Simulation summary

Task: estimate the r²SCAN result for orthorhombic SrTiSi2O7 (Cmcm).
Answer: minimum matching area on Si(001) within 2% lattice mismatch 89 Å² and misfit strain for the best simple lattice match to Si(001) 8.7 %